Simulation summary

Compound, Space group, System, Theory, Remark, Result
rutile GeO2, P42/mnm, "O vacancy defect, spin-1/2 center with charge +1 and roughly C_2v symmetry", DD-PBE0 on HSE06 geometries, this charge is never the stable one, net spin on all the Ge atoms 0.55 electrons; net spin on all the O atoms 0.45 electrons
zincblende Si0.5Ge0.5, -, "silicon–germanium divacancy (Vac_{Si}–Vac_{Ge}), atomically ordered alloy, nearly Cs-symmetric defect with q = +1 and S = 1/2", PBEsol on HSE06 geometries, -, net spin on all the Ge atoms 0.44 electrons; net spin on all the Si atoms 0.56 electrons
α-quartz SiO2, P3221, "Ge on Si's site next to interstitial O, charge +1, spin 1/2, about C1 symmetry", DD-PBE0 on HSE06 geometries, -, net spin on all the Ge atoms 0.00 electrons; net spin on all the O atoms 1.01 electrons; net spin on all the Si atoms 0.00 electrons